DFT results

[RPBE] Mn diffusion along the Σ7 (21-30)[0001] symmetric tilt grain boundary in hcp Ru (remark: the same calculation in r2SCAN missed its lab check; may depend on the cell's width): activation energy difference relative to bulk diffusion, along the easiest direction = -2.54 eV, activation energy in the easiest direction minus the bulk value, plus the segregation energy = -2.98 eV
[r²SCAN+rVV10] O diffusion along the metastable form of the coincidence interface of Mo(110) with two sheets of graphene, near-coincidence match of 16:22 surface cells, in-plane rotation 6.2°, misfit accommodated by straining graphene -0.1% and -2.6% (remark: the same calculation in r2SCAN missed its lab check; an idealized interface; some host atoms leave their sites in the lowest form; the path in the bulk is nearly flat, and its top is unsure; the clean interface may be only metastable): activation energy difference relative to bulk diffusion, along the easiest direction = 1.82 eV, activation energy in the easiest direction minus the bulk value, plus the segregation energy = -1.38 eV